Computed values

## Co2NiAl4 (R3m), (11-20) surface, 6.8 Å film
AM05 results
work function: 4.0 eV

## TiZnBi, (001) thin film, ~14 Å thick ({001} of the parent tetragonal lattice), outermost Bi replaced by As
HSE03+SOC results
work function: 3.8 eV

## NpPd2Ge2 (I4/mmm), (100) surface, 4.1 Å film
r2SCAN meta-GGA results
work function: 4.3 eV

## VRuCoGa (P4mm), (110) surface, 6.3 Å film
rev-vdW-DF2 results
work function: 5.0 eV